formula, system, method, EA [eV]
barytocalcite BaCaC2O6, "(010) face, 7.8 Å film", r2SCAN+D3(BJ)-ATM, 1.18